WSeTe (R3m), freestanding sheet, 1 layer by B3LYP (remark: doubtful) => E_vac − E_VBM 5.0 eV
TiTaAl6 (P4/mmm), hafnium replacing tantalum (Hf_Ta), 1 in 4 by r2SCAN => density of electronic states g(E) within roughly 0.4 eV on either side of the Fermi level 0.311 states/eV per atom
CoCu (11-20) (P-6m2), 4.9 Å film by PBE => density of electronic states g(E) within roughly 0.2 eV on either side of the Fermi level 1.093 states/eV per atom, spin polarisation in the vicinity of the Fermi level -65.60 %, highest spin magnetic moment among all atomic sites 1.836 Bohr magnetons
Mn4Ru2SiGe (P-4m2) by PBE (remark: doubtful) => density of electronic states g(E) within roughly 0.4 eV on either side of the Fermi level 0.484 states/eV per atom, highest spin magnetic moment among all atomic sites 2.649 Bohr magnetons
orthorhombic GeS (Pnma), freestanding sheet, 2 layers by rev-vdW-DF2 => energy of cleavage 0.5 J/m²
Ru2Al3 (I4/mmm), zinc replacing aluminum (Zn_Al) (next to 9 Al and 5 Ru), 1 in 15 by PBEsol => ΔE_sub 1.2 eV
ordered Ge0.25Si0.75 (P3m1), arsenic replacing silicon (As_Si) (site 8 of 9), 1 in 36 by LDA (remark: doubtful) => total spin moment ms of the cell 0.410 Bohr magnetons, highest spin magnetic moment among all atomic sites 0.034 Bohr magnetons
TiSn2S6 (C2/m), freestanding sheet, 1 layer by PET-OMAD-S+D3(BJ) (machine-learned potential) => energy of cleavage 0.6 J/m²
GaAl2P3 (100) (I-4m2), 3.9 Å film by HSE06@PBE => E_vac − E_CBM 3.4 eV
η-TiNi3 (0001) (P6_3/mmc), 10.3 Å film by PBEsol => electron work function 5.2 eV
MnP-type NiSi by r2SCAN => formation energy -0.5 eV atom⁻¹; vs expt.: formation enthalpy = -20.6 kcal/mol (298 K)
Ag4Zn2Si2S7O (P1) by PBEsol => formation energy -0.6 eV atom⁻¹